DFT results

| Crystal | Case | Method | Remark | log10 uptake-rate ratio, Mo(110) over AlN, at 550 °C (lower bound) | Upper limit of the common logarithm of the uptake rate on Mo(110) divided by that on AlN, 550 °C |
|---|---|---|---|---|---|
| Mo(110) (bare) vs. AlN(0001) (top Al atoms: 75% NH2, 25% NH3) | initial uptake of MoCl5 after the inhibitor pyridine (100 Pa; a full layer wherever it stays), precursor pressure at the surface 10 Pa | transition-state theory on r²SCAN+rVV10 (no better than guessing on published processes) | this method missed its lab check on sticking probabilities; first steps on ideal surfaces, not a film's selectivity; the limits are for a further step that takes 1 s or no time; this approach missed its lab check on selectivity; uptake on AlN may be too low; uptake on Mo(110) may be too high | -0.9 | 3.8 |